{"compound": "single Co adatom on the Ta(110) surface whose outermost layer is one-quarter Ni", "method": "RPBE", "remark": "not checked against measurements; a lower site may have been missed; the adatom is metastable, as it's lower once it enters or rearranges the surface; it may sink or react before it hops; the adatom is partly embedded, or the surface buckles under it; functionals disagree on its spin; the added element's arrangement is assumed", "hopping diffusion barrier E_hop along the lowest-barrier direction [eV]": 0.761, "Ea (exchange mechanism, adatom with surface atom) [eV]": 0.179}
{"compound": "reaction Ir(EtCp)(chd)* → Ir(cyclo[C(CH2CH2)CHCHCHCH])(chd)* + H* on Ir(100)", "system": "chd: 1,3-cyclohexadiene", "method": "optB88-vdW//rev-vdW-DF2", "remark": "the same calculation in rev-vdW-DF2 missed its lab check; an adsorbed state has a lower form, perhaps behind a barrier", "energy barrier for the surface reaction from the adsorbed initial state [eV]": 0.80}
{"compound": "V_N–H complex near the Si3N4/polar GaN interface", "system": "interface 2 (Si3N4 on N-polar GaN(000-1)), 6.0 Å into the GaN", "method": "DFT-HSE06", "remark": "one site in one model; a metastable level; the passivant doesn't stay bonded at the defect; this method missed its lab check", "+2/+1 trap level above the GaN valence band edge [eV]": 2.44}
{"compound": "a-InGaZnO4", "system": "In atom (bonded to 5 O; 2.73 Å from the defect) at an O vacancy with one H 2.7 Å away (charge -1; as H on metal; the missing O was bonded to 1 In and 3 Zn; the metals nearest to the vacant site are In at 1.4 Å, Zn at 2.2 Å, Zn at 2.4 Å, Zn at 3.0 Å and In at 3.2 Å)", "method": "LAK on r²SCAN geometries", "remark": "such values missed their lab check, which had only other elements; a learned potential made the glass; metals trap two of the electrons, and in HSE06 such forms are almost never as stable as charge +1; includes a lasting rearrangement of the glass", "nuclear quadrupole interaction constant C_Q(¹¹⁵In) [MHz]": 269}
{"compound": "(101)-oriented alpha-cristobalite SiO2 with 4.9 Q3 Si-OH surface sites per nm²", "system": "band of the Hf-N stretch of N bonded to two C and Hf (mixed with the rock of CH3 bonded to N; 2 modes per cell) at the reacting site after the step Hf-O-H* + Hf(NMe2)4 → Hf-O-Hf(NMe2)3* + HNMe2 (earlier: HfCl4 binds at O-H and loses Cl as HCl, then H2O replaces the grafted group's Cl with OH, releasing HCl (three times)), supercell cross-section 1.6 nm²", "method": "r²SCAN+rVV10", "remark": "the product may have lower forms", "bond length averaged over the stretching bonds [angstrom]": 2.034, "axial component of the bond's Cartesian interatomic force constant [eV/Å²]": 18.0, "relative weight of the specified vibration in the band [%]": 34}
{"compound": "gaseous AsHF2", "system": "name: difluoroarsine", "method": "binary-encounter-Bethe (BEB) theory on G0W0 levels//ωB97X-D3(BJ)", "remark": "not checked against measurements", "100 eV total electron ionisation (EI) cross-section [Å²]": 5.94, "200 eV total electron ionisation (EI) cross-section [Å²]": 5.13, "500 eV total electron ionisation (EI) cross-section [Å²]": 3.24, "1000 eV total electron ionisation (EI) cross-section [Å²]": 2.02}
{"compound": "Al3 Ni1", "space_group": "Pnma", "system": "Ni-site vacancy paired with an interstitial N atom", "method": "PBEsol + defect scattering theory", "remark": "not checked against measurements", "Tr(Δρ0)/(3c) (c → 0) [μΩ cm per at.%]": 41.1}
{"compound": "HfO2", "space_group": "Pca21", "system": "Al on Hf's site next to a vacancy of O, charge 0, spin 1/2, on the O site with 4 Hf at a mean 2.18 Å, about C1 symmetry, nucleus: Hf with 6 O at 2.03 to 2.22 Å, 3.5 Å from the atom with the most spin", "method": "DFT-HSE06", "remark": "the electron may be partly the host's own", "Voronoi atomic spin population ρ [electrons]": 0.213, "s-orbital spin population in the atom's PAW sphere [electrons]": 0.003, "atomic p spin population ρp (PAW sphere) [electrons]": 0.007, "integrated d spin density inside the atomic PAW sphere [electrons]": 0.087}
{"compound": "gaseous Cr(CO)4(CNMe)", "system": "name: tetracarbonyl(methyl isocyanide)chromium", "method": "PBE0-D3(BJ)//ωB97X-D3(BJ)", "remark": "not checked against measurements; the double hybrid and the other functionals disagree; a ground state's spin is unsure", "adiabatic ionisation energy [eV]": 7.03}
{"compound": "amorphous In-Ga oxide (In:Ga = 2:1)", "system": "O atom (of a hydroxyl; neighbours Ga at 1.90 Å (which has 5 O), In at 2.19 Å (5 O); H at 0.981 Å; 0.98 Å from the defect) at interstitial H (charge -1; as a hydroxyl; nearest metals Ga at 2.3 Å, Ga at 2.4 Å, In at 2.6 Å, In at 2.8 Å and Ga at 3.0 Å)", "method": "DFT-r2SCAN", "remark": "not checked against measurements; a learned potential made the glass; it may ionize in a larger cell; metals trap two of the electrons, and in HSE06 such forms are almost never as stable as charge +1; includes a lasting rearrangement of the glass; without the cell's charged background, about 0.2 eV higher per unit of positive charge; with the core hole its sign may differ", "initial-state contribution to the O 1s binding energy shift from the average over O atoms in the defect-free film [eV]": -0.40, "O 1s BE shift (initial state only, same atom, defective minus pristine) [eV]": -0.15}
{"compound": "cleavage by HF2⁻ of the Si–N bond of Si(SiH3)3–NHSiH3, a silicon-rich silicon nitride cluster, in aqueous medium", "system": "with 3 extra explicit water molecules and 1 M etchant, via an associative route", "method": "ωB97M-V/C-PCM//B3LYP-D4", "remark": "this method missed its lab check; ωB97M-V's Si-N barriers are far below those from measured etch rates", "maximum Gibbs energy rise from the reactants or any minimum to a later transition state at 25 °C [kJ/mol]": 53.2, "log10 of the per-bond transition state theory rate in s⁻¹ at 25 °C in 1 M etchant": 3.5}
{"compound": "isolated Y atom on a suspended pristine InSe monolayer", "method": "HSE06+rVV10 on r²SCAN+rVV10 geometries", "remark": "the same calculation in r2SCAN+rVV10 missed its lab check; a lower state that displaces an atom of the sheet isn't counted", "binding strength at the deepest site, measured from the isolated atom (positive if bound) [eV]": 3.47}
{"compound": "homogeneous gas reaction Nb(CH3O)5 + O → Nb(CH3O)4(HCHO) + OH (abstraction by O)", "method": "transition-state theory with Eckart tunneling on ωB97M-V//ωB97X-D3(BJ)", "remark": "not checked against measurements; overstated, as the saddle lies below the reactants", "log10 of the per-collision reaction probability at 100 °C in the high-pressure limit": -0.5, "log10 of the per-collision reaction probability at 200 °C in the high-pressure limit": -1.1, "log10 of the per-collision reaction probability at 300 °C in the high-pressure limit": -1.6, "log10 of the per-collision reaction probability at 400 °C in the high-pressure limit": -1.8}
{"compound": "a-In–Ga–Zn–O with cation ratio In:Ga:Zn = 1:2:1", "system": "Ga atom (with a share of the trapped electrons; neighbours O at 1.89, 1.93 and 1.96 Å; nearest metal Ga at 2.44 Å; 1.55 Å from the defect) at an O vacancy (charge 0; the missing O was bonded to 2 Ga and 1 Zn; nearest metals Ga at 1.6 Å, Ga at 1.9 Å, Zn at 2.6 Å, Ga at 3.0 Å and Ga at 3.1 Å)", "method": "HSE06 on r²SCAN geometries", "remark": "such values missed their lab check; a learned potential made the glass; the sign means little, as η is near 1", "⁷¹Ga quadrupole coupling C_Q (eQV_zz/h) [MHz]": -21.6, "EFG tensor asymmetry": 0.90}
{"compound": "amorphous Ga-Zn oxide (Ga:Zn = 5:1)", "system": "Ga atom (bonded to 4 O; 2.93 Å from the defect) at an O vacancy (charge +2; the missing O was bonded to 2 Ga and 1 Zn; nearest metals Ga at 2.1 Å, Ga at 2.5 Å, Zn at 2.6 Å, Ga at 2.9 Å and Ga at 3.3 Å)", "method": "DFT-r2SCAN", "remark": "such values missed their lab check; a learned potential made the glass; includes a lasting rearrangement of the glass", "⁷¹Ga quadrupole coupling C_Q (eQV_zz/h) [MHz]": 13.0, "EFG tensor asymmetry": 0.35}
{"compound": "Ge-H bond breaking of GeH2(GeH3)-H, modeling germanium, by water with the help of H3PO4 in aqueous medium", "system": "3 additional explicit water molecules, 1 M etchant, direct pathway without adduct formation", "method": "PBE0-D3(BJ)/SMD//B3LYP-D4", "remark": "this method missed its lab check", "free energy of the pre-reaction complex with respect to the isolated reactants at 25 °C [kJ/mol]": 28.8, "free energy change at 25 °C from the separate reactants to the transition state for Ge-O bond making, Ge-H bond breaking and 2 H transfers [kJ/mol]": 146.7, "product-complex free energy at 25 °C, referenced to the free reactants [kJ/mol]": 35.2}
{"compound": "AlH3F* → AlH2F* + H* step on Al-terminated D0₂₃-ZrAl3(110)", "method": "RPBE//rev-vdW-DF2", "remark": "this method puts whole depositions too far uphill", "ΔE_rxn (species adsorbed separately) [eV]": -0.35}
{"compound": "TiTaN2", "space_group": "I41/amd", "system": "interstitial V, an ordered alloy", "method": "RPBE on r²SCAN geometries", "remark": "not checked against measurements", "solution energy of V relative to bulk V [eV]": 6.11}
{"compound": "C1 Mo1", "space_group": "P-6m2", "system": "solute Zn atoms, rich limits from the elemental reference phases or the onset of spontaneous vacancy formation, neglecting secondary compound phases", "method": "PBEsol on r²SCAN geometries", "remark": "not checked against measurements", "activation energy for interstitial diffusion at equilibrium under Mo-rich conditions, referenced to the most stable site [eV]": 4.24, "activation energy for interstitial diffusion at equilibrium under C-rich conditions, referenced to the most stable site [eV]": 4.69}
{"compound": "unsupported (101) nanosheet comprising 6 cationic layers of t-ZrO2 (P42/nmc)", "system": "indexed with a 3.6 × 3.6 × 5.2 Å unit cell, 1×2 lateral cell, unpassivated faces, 2 Al at Zr sites plus 1 vacant O site per 91 Å² cell, dopants in the outermost cation layer", "method": "r²SCAN+rVV10", "remark": "this method missed its lab check", "energy of segregation from the centre of the film (negative if exothermic) [eV per Al]": -0.431}
{"compound": "reaction Ti(N(CH3)2)3(Cp)* → Ti(cyclo[CCHCHCHCH])(N(CH3)2)3* + H* on Si-terminated C54-TiSi2(111) precovered with 8.8 Cl per nm²", "system": "cell cross-section 1.82 nm^2", "method": "harmonic transition-state theory on RPBE//rev-vdW-DF2", "remark": "the surface itself rearranges; the layer rearranges into a lower form than its reference; an adsorbed state may be short-lived; counts from the reactant's rearranged layer; the top may be too high, as its layer is in a higher form than the reactant's; may include a further rebuilding of the surface; may be too fast, as any rise to the separated fragments isn't counted; the reactant is unbound in this method, so this means little", "log10 of the rate constant of the forward reaction in s⁻¹ at 200 °C": -20.7, "log10 of the rate constant of the forward reaction in s⁻¹ at 300 °C": -14.6, "log10 of the rate constant of the forward reaction in s⁻¹ at 400 °C": -10.3}
{"compound": "Si2Cl6 adsorption complex on clean Cu(100)", "system": "molecular adsorption, coverage 0.99 nm⁻²", "method": "r²SCAN+rVV10", "remark": "at best metastable, as a reacted form is lower in r2SCAN+rVV10", "shortest Cl(adsorbate)-Cu(surface) bond length [angstrom]": 3.02, "largest Δr(Si–Si) upon adsorption [angstrom]": 0.030, "largest Si-Cl bond length change upon adsorption [angstrom]": 0.009}
{"compound": "unsupported (110) nanosheet of 10 cation layers taken from cubic rock-salt ZnO (Fm-3m)", "system": "2×2 in-plane cell, uptake of 3 H2O per face per 51 Å²", "method": "LDA on r²SCAN+rVV10 geometries", "remark": "not checked against measurements; sensitive to the arrangement of H", "absolute electrostatic potential energy difference between the vacuum regions on either side of the slab [eV]": 0.00}
{"compound": "intermediate of the gas-phase ligand exchange In(CH3)3 + Al(N(CH3)2)3 → In(N(CH3)2)(CH3)2 + Al(N(CH3)2)2(CH3)", "system": "singlet, with both the reactant and the product bonds", "method": "ωB97X-D3(BJ)", "entropy relative to the separated reactants at 298 K and 1 bar [J/(mol K)]": -199.7, "net Hirshfeld charge on the first reactant moiety [e]": 0.09}